Calculated properties

With r²SCAN+rVV10, we obtain for the etch step (*O)3Si(CF3) + HF(g) + H2O(g) → (*O)3SiF + CHF3(g) + H2O(g) (HF replacing CF3, with H2O as the proton's relay) on hydroxylated (101) face of α-cristobalite (SiO2) bearing 4.9 Q³ silanols per nm² (lateral cell size: 1.63 nm²) (remark: not checked against measurements) a reaction energy (from the separated reactants to the separated products) of -1.81 eV. With r²SCAN, we obtain for the 48 Ga atoms in amorphous In-Ga-Zn oxide (In:Ga:Zn = 1:4:1) (defect-free, quenched sample 6) (remark: not checked against measurements; a learned potential made the glass) a mean initial-state Ga 1s binding-energy shift (of the 36 bonded to 4 O, relative to the mean of all) of 0.02 eV and a mean initial-state Ga 1s binding-energy shift (of the 11 bonded to 5 O, relative to the mean of all) of -0.05 eV. With r²SCAN+rVV10, we obtain for wurtzite AlN with 8.33% Ca and 8.33% Zr on the cation sublattice ((0001) epitaxial film, biaxial strain of -3%, alloy modelled by one Al40Ca4Zr4N48 SQS, spatially uniform P reversal passing through hexagonal BN-like layers) a volume per cation site (at the transition state) of 20.88 Å³, a c/a ratio (at the transition state) of 1.602 and a calculated band gap (at the transition state) of 2.75 eV. Calculations on W-segregated Cu(111)/Ti(0001) coincidence interface (solute substituted into the most open Cu site, one per 0.66 nm², 4:3 surface cells matched, rotation angle 30°, Ti strains -0.6% and -0.6%) with r²SCAN (remark: not checked against measurements; an idealized interface, with no sites tried inside the Ti) yield a segregation energy from a substitutional site in bulk Cu (negative if bound) of -0.85 eV.